ωB97X-D3(BJ) predicts that the product complex of the gas-phase reaction Si(OCH3)3(CH2CH2CH3) + Si(OH)2(OSiH3)2 → Si(OCH3)2(CH2CH2CH3)(OSi(OH)(OSiH3)2) + CH3OH (singlet; second reactant: a molecular model of a geminal silanol; surface modeled: silica) has an entropy at 298 K and 1 bar relative to the separated reactants of -209.5 J/(mol K) and a total Hirshfeld charge on the first reactant's atoms of 0.18 e.
PBEsol predicts that a 2-atom Cu cluster on a free monolayer of MoS2, with one top S in 16 missing (lowest form found, unreacted with the surface) (remark: the same calculation in r2SCAN+rVV10 missed its lab check; a much lower form may have been missed) has an energy per atom relative to the bulk metal of 1.17 eV and a binding energy per atom against free atoms (positive if bound) of 2.91 eV.
LDA predicts that monoclinic P21/c Hf0.75Zr0.25O2 with 6.25% cation-site Sr doping and 3.12% of O sites vacant for charge compensation (σ = 0, single SQS configuration, Hf23Zr7Sr2O62) (remark: not checked against measurements) has a shortest edge of the pseudocubic cell of 5.064 Å, a middle edge of the pseudocubic cell of 5.186 Å and a longest edge of the pseudocubic cell of 5.234 Å.
HSE06 predicts that a Pt vacancy in a stack of amorphous HfO2 between Pt(111) electrodes (in the interfacial atomic layer of the electrode at interface 1, 1 O and 9 Pt nearest neighbours, areal density 9.9×10¹³ cm⁻²) (remark: one site in one model; run without spin; only its sign was checked against measurements) has a shift of the electron barrier (positive if the effective work function rises) of -0.04 eV.
B2GP-PLYP-D3(BJ)//ωB97X-D3(BJ) predicts that electron-impact cracking of AlCl2(NH3) gas to AlCl2⁺ + NH3 + 2e⁻ (remark: not checked against measurements) has a thermochemical threshold energy at 0 K of 8.96 eV.
r2SCAN+rVV10//rev-vdW-DF2 gives the reaction RuCp2* → Ru(Cp)* + (Cp)* on Ru(10-15) precovered with 1.8 (Cp) per nm² (1.69 nm² of surface per periodic cell) (remark: the same calculation in rev-vdW-DF2 missed its lab check on clean surfaces' barriers; the barrier may be too high, as the path starts above the reactants' lowest state; it binds differently on the clean surface) an energy of the transition state less that on the clean surface, both relative to the gas of 2.04 eV.
HSE06 on r2SCAN geometries predicts that an O atom (bonded to 2 Ga and 1 Zn at 1.83 to 2.17 Å) in a-In–Ga–Zn–O with cation ratio In:Ga:Zn = 1:3:2 (pristine, quenched model 2) (remark: such values missed their lab check; a learned potential made the glass) has a quadrupole coupling C_Q of ¹⁷O of 4.26 MHz.
r2SCAN+rVV10 predicts that a free-standing α-Ga2O3(0001) slab (corundum, R-3c) with 6 cation layers (top and bottom surfaces each with 2 H2O added per 22 Å², Miller indices of the 5.0 × 5.0 × 13.4 Å cell) (remark: not checked against measurements) has a mean bond length of O bound to 3 cations (at the surface) of 1.89 Å, a mean Bader charge of O bound to 3 cations (at the surface) of -1.30 e, a mean bond length of OH bound to 1 cation (at the surface) of 1.83 Å, a mean Bader charge of OH bound to 1 cation (at the surface) of -0.65 e, a mean bond length of OH bound to 3 cations (at the surface) of 2.03 Å and a mean Bader charge of OH bound to 3 cations (at the surface) of -0.66 e.
r2SCAN+rVV10 gives Cl2 on the Si(100)-(2×1):F surface, one F on every dimer atom (undissociated, 0.85 molecules/nm²) (remark: not checked against measurements; at best metastable, as a reacted form is lower in r2SCAN+rVV10) an adsorption energy (negative if bound) of -0.22 eV.
HSE06 gives an interstitial C atom close to the interface between SiO2 and 4H-SiC(1-100) (0.2 Å into the 4H-SiC from interface 1, bonded to 1 C + 1 O at charge +2, bonded to 1 C + 1 O + 1 Si at charge -4) (remark: one site in one model; its depth differs with its charge; this method missed its lab check) an isotropic C-13 hyperfine coupling of the atom with the most spin (charge state -1) of 349.3 MHz.
r2SCAN+rVV10 predicts that the reaction AsH3(g) → AsH2* + H* (dissociative adsorption) at the two atoms of one dimer (bare Ge and bare Ge) on clean Si0.75Ge0.25(001)-2×1, strained to the lattice of Si (−1.0%) (2.36 nm² cell) (remark: not checked against measurements; one random arrangement of the alloy; the adsorbed state is at another site) has an adsorption energy before reaction (negative if bound) of -0.97 eV.
PBE0-D3(BJ)//ωB97X-D3(BJ) predicts that the gas-phase DEA reaction ReOCl + e⁻ → ReCl + O⁻ (remark: not checked against measurements; a ground state's spin is unsure) has a thermochemical threshold energy at 0 K of 5.20 eV.
scalar-relativistic LDA gives a free pair of neutral manganese and iodine atoms (lowest electronic state found, relative to the separated-atom limit) (remark: not checked against measurements) an interaction energy (0.3 Å apart) of 8292.3 eV, an interaction energy (0.35 Å apart) of 5603.9 eV, an interaction energy (0.4 Å apart) of 3931.7 eV, an interaction energy (0.45 Å apart) of 2838.1 eV, an interaction energy (0.5 Å apart) of 2051.9 eV and an interaction energy (0.6 Å apart) of 1102.1 eV.
TASK predicts that CaCu5-type Cu5Sr (remark: not checked against measurements) has a Fermi surface area summed over both spins of 27.6 Å⁻², a mean Fermi velocity of 8.19 ×10⁵ m/s and a density of states at the Fermi level of 0.404 states/(eV atom).
r2SCAN+rVV10 on rescaled rev-vdW-DF2 geometries predicts that substitutional Ti at the Ni site 4.2 Å below the Al/Ni-terminated NiAl(110) surface (remark: the same calculation in rev-vdW-DF2 missed its lab check on pure metals) has a substitution energy (Ti taken from solid Ti, Ni returned to ferromagnetic solid Ni) of 1.77 eV.
PBE0-D3(BJ)//ωB97X-D3(BJ) predicts that the gas-phase electron-impact dissociative ionization (SiH3)2O + e⁻ → H⁺ + SiH2(OSiH3) + 2e⁻ (remark: not checked against measurements) has a thermochemical threshold energy at 0 K of 17.37 eV.
r2SCAN gives an In atom (bonded to 5 O; 2.95 Å from the defect) at an O vacancy holding two H (charge +2; as one H on metal and a hydroxyl; the missing O was bonded to 4 In; nearest metals In at 2.0 Å, In at 2.3 Å, In at 2.4 Å, In at 2.7 Å and In at 3.6 Å) in a-In–Ga–Zn–O with cation ratio In:Ga:Zn = 2:1:1 (remark: such values missed their lab check, which had only other elements; a learned potential made the glass) a quadrupole coupling C_Q of ¹¹⁵In of 173 MHz and a field-gradient asymmetry η of 0.88.
ωB97M(2)//PBE0-D3(BJ) predicts that the gas-phase reaction SiF(CH3)3 → Si(CH2)(CH3)2 + HF (remark: not checked against measurements) has a reaction enthalpy at 298 K of 365.0 kJ/mol.
ωB97M-V/C-PCM//B3LYP-D4 gives the aqueous cleavage of the Ge-Ge bond of GeF3-GeH3 (a cluster model of germanium) by HF (3 further explicit waters, etchant at 1 mol/L, associative path) (remark: this method missed its lab check; the change with temperature is unreliable; ωB97M-V's barriers for Ge and SiGe are far above those from measured etch rates) a log10 of the Eyring rate per bond in s⁻¹ (80 °C, 1 mol/L of etchant) of -15.9.
DD-r2SCAN gives interstitial H in monoclinic ZrO2 in P21/c (net spin 1 μB at charge 0 and 0 μB at charge -1, in a metastable form at charge -1) (remark: one charge is never the lowest (negative U); a lower electronic state was found; such values missed their lab check) a vertical photoionization energy (electron release from charge -1) of 1.02 eV.
HSE06 predicts that a Si atom (bonded to 2 O at 1.61 to 1.65 Å and 2 N at 1.71 to 1.73 Å; 0.8 Å into the amorphous SiO2 from the interface) in a stack of SiO2 with an underlying Si3N4 layer (remark: one small model of the interface) has an intrinsic-atomic-orbital (IAO) charge of Si (ground state) of 1.67 e.
HSE06-D3(BJ)//r2SCAN+rVV10 predicts that the reaction N-H* + MoO2Cl2 → N-MoO2Cl* + HCl on AlN(0001) with 3/4 ML NH2 and 1/4 ML NH3 on the top-layer Al atoms (cell footprint 1.00 nm²) (remark: r2SCAN+rVV10 missed its lab check on barriers; a higher saddle may lie on the way; a lower path may exist; includes a surface proton's move; other bonds change too; the polar slab has an unscreened field; the saddle may be that of another motion) has an activation barrier (from the adsorbed state) of 0.79 eV.
r2SCAN + T-matrix and Boltzmann transport gives a substitutional La impurity at the Si site (La_Si) in 3C-carborundum in F-43m (uncharged, spin moment 1 μB per defect, 1e20 defects per cm³) (remark: this method missed its lab check; leaves out scattering by the defect's spin or reorientation; may not be converged in the phonon mesh) a lattice thermal conductivity at 300 K (free paths limited by boundaries to 20 nm) of 29.6 W/(m K), a lattice thermal conductivity at 300 K (free paths limited by boundaries to 100 nm) of 63.3 W/(m K) and a lattice thermal conductivity at 300 K (free paths limited by boundaries to 1000 nm) of 94.2 W/(m K).
B2GP-PLYP-D3(BJ)//ωB97X-D3(BJ) predicts that dissociative electron attachment to gas-phase CH2FCF3 producing CF3⁻ and CH2F (parent molecule: 1,1,1,2-tetrafluoroethane) (remark: not checked against measurements) has a thermochemical threshold energy at 0 K of 2.38 eV.